DFT results

amorphous In-Ga-Zn-O (In:Ga:Zn = 4:2:3), O atom (neighbours Zn at 2.02 Å (which has 4 O), In at 2.04 Å (5 O), Zn at 2.11 Å (5 O), In at 2.12 Å (6 O)), defect-free, quenched sample 1, 1 eV broadening, energy scale calibrated to ZnO's measured peak by r2SCAN with half a core hole (remark: such values missed their lab check; a learned potential made the glass) → X-ray absorption peak energy Ep (O K edge, 5th of 5 peaks) 546.4 eV
diamond-cubic Ge (Fd-3m), Pd on Ge's site, neutral by r2SCAN meta-GGA (remark: rough, as its electronic state depends on the k-points; rough, as an atom is too loosely held to be harmonic; rough, as its distortion may be an artifact of one k-point) → on-site spring constant k_min of palladium in the most compliant direction 9.2 eV/Å², intermediate principal value of the onsite force-constant tensor Φii of the palladium atom 9.6 eV/Å², maximum principal value of the onsite force-constant tensor Φii of the palladium atom 14.2 eV/Å²
CuAu-type InGaAs₂, interstitial nickel (Niᵢ) diffusion, an ordered alloy, path: the lowest for long-range travel, charge 0 by r2SCAN meta-GGA (remark: not checked against measurements) → E_mig 0.54 eV
GaCl₃ adsorbed on the hydroxylated monoclinic HfO₂ (1̄11) surface (2.3 terminal OH/nm² and 2.3 bridging OH/nm²), coverage 0.76 per nm², intact by r2SCAN+rVV10 → q_ads (Bader, net) -0.07 e, adsorption-induced vacuum level shift 0.79 eV
Ru (P63/mmc), cleavage through a sheet of Cu on Ru sites in the (0001) plane, 3.95 Cu per nm² or 1 per 4 primitive cells of the plane, neutral cell, cut between atomic planes 2.13 Å apart by PBEsol on rescaled r2SCAN geometries (remark: the same calculation in r2SCAN missed its lab check) → change in relaxed cleavage energy per copper atom (energy of segregation from the crystal to the cleaved surface, negative means embrittlement) -1.03 eV, change in relaxed work of separation ΔW_sep/W_sep,0 relative to the pure crystal -10.8 %
α-cristobalite SiO2(101) with 4.9 NH2 per nm², reaction NH2* + aniline → NHPh* + NH3, 1.63 nm² cell, gas at 10 Pa by transition-state theory on ωB97M-V//r2SCAN+rVV10 (remark: r2SCAN+rVV10 missed its lab check on sticking probabilities; the slab has a lower form; the surface is metastable, as it has a lower form) → Arrhenius activation energy for reaction from the adsorbed state (250 °C) 1.61 eV, log k (base 10, k in s⁻¹) for the surface reaction from the adsorbed state at 250 °C -3.8, log10 of the back-reaction rate constant in s⁻¹ at 250 °C -3.3, log10 of the reaction probability per surface collision at 250 °C -14.7
monoclinic ZrO2 (P21/c), Cl on O's site next to Ge on Zr's site, charge +1, on the O site with 3 Zr at 2.05 to 2.16 Å, atom: Cl with 1 Ge at 2.32 Å, 2 Zr at 2.50 to 2.53 Å and 8 O at 2.70 to 2.99 Å, part of the defect by r2SCAN meta-GGA → ground-state q_Bader(Cl) -0.65 e
gas-phase dissociation ZnH(OSiMe3) → Zn(OSiMe3) + H by B2GP-PLYP-D3(BJ)//ωB97X-D3(BJ) (remark: not checked against measurements) → bond strength (BDE, 0 K) 3.40 eV
TaNiAs (Pnma), r2SCAN structure, axes b < a < c by HSE06 + Boltzmann transport with a constant relaxation time (remark: the same calculation in r2SCAN missed its lab check on Hall coefficients for a constant mean free path; a component's sign depends on the scattering that is assumed) → ordinary Hall coefficient for B ∥ a and ωcτ ≪ 1 at 295 K (RH < 0 for electrons) 23.0 ×10⁻¹⁰ m³/C, 295 K ordinary Hall coeff. (low field, B along b, − for electrons, + for holes) 61.0 ×10⁻¹⁰ m³/C, ordinary Hall coefficient R0 in the low-field limit (T = 295 K, H ∥ c, negative for electrons) -6.96 ×10⁻¹⁰ m³/C, direction-averaged ordinary low-field Hall coefficient RH at 295 K (negative for electrons) 25.7 ×10⁻¹⁰ m³/C
TiF₄ adsorbed on hydroxylated anatase TiO₂(001) with 4.7 × 10¹⁴ terminal OH per cm², coverage 0.78 per nm², intact by RPBE-D3//r2SCAN+rVV10 (remark: not checked against measurements; partly dissociated, with a bond stretched by over 18%; the real surface's reconstruction is left out) → adsorption energy E_ads (negative = exothermic) -0.47 eV
alpha-Al₂O₃ (R3̄c, rhombohedral), native aluminum interstitial, charge 0, spin 1/2, about C3 symmetry, nucleus: Al with 3 O at 1.81 Å, part of the defect and with the most spin by DD-PBE0 on HSE06 geometries (remark: the state is in doubt; the isotropic part lacks core polarization) → isotropic ²⁷Al HFCC 710 MHz, ²⁷Al dipolar hyperfine coupling b (A∥ = a_iso + 2b) 37.4 MHz
amorphous InGaZnO4 (cooled at 270 K/ps), In atom (neighbours O at 2.04, 2.05, 2.11, 2.20 and 2.36 Å; nearest metal Zn at 3.06 Å; 4.36 Å from the defect) at interstitial H (charge 0; as H on metal; nearest metals Zn at 1.8 Å, In at 2.1 Å, In at 2.7 Å, Ga at 3.2 Å and In at 3.5 Å) by r2SCAN meta-GGA (remark: a learned potential made the glass; the structure isn't a minimum in HSE06; this form is never the stable one in HSE06) → atomic s spin population ρs in the PAW sphere -0.001 electrons, p-orbital spin population in the atom's PAW sphere 0.000 electrons, net spin of d character in the atom's projector augmented-wave sphere 0.001 electrons
SiH₃SiH₂SiH₂ adsorbate on the Si termination of TiSi₂(111) (C54 structure) with an existing chlorine adlayer of 10.3 atoms nm⁻², 1.36 nm² cell by rev-vdW-DF2 (remark: the surface itself rearranges; the layer rearranges into a lower form than its reference; the layer has a lower arrangement that the search missed; may include a further rebuilding of the surface) → total net Bader charge summed over the adsorbate atoms 0.16 e, adsorption-induced work function change -0.27 eV, ω_max of the adsorbate (harmonic) 2173 cm^-1
excess In atom in non-crystalline Ta₂O₅, charge +3, Fermi level at mid-gap, mean over cells' lowest sites by HSE06 on r2SCAN geometries (remark: not checked against measurements; a learned potential made the glass) → E_sol (ref. free In atom) -4.15 eV
gas-phase dissociative electron attachment e⁻ + Nb(NtBu)(OH) → Nb(OH)⁻ + NtBu by PBE0-D3(BJ)//ωB97X-D3(BJ) (remark: not checked against measurements; a ground state's spin is unsure) → thermochemical reaction threshold ΔE(0 K) 4.60 eV
one Br atom filling a single Si vacancy in the top atomic layer of the Si-terminated (101̄2) facet of NbSi₂, Br relaxes off the site by rev-vdW-DF2 (remark: this method missed its lab check on pure metals) → Br_Si defect formation energy with chemical potentials fixed by gas-phase HBr minus ½ H₂ for Br and the elemental solid for Si -1.16 eV, energy of the impurity at this site relative to the same kind of site 4.1 Å deep (negative means more stable here) -3.83 eV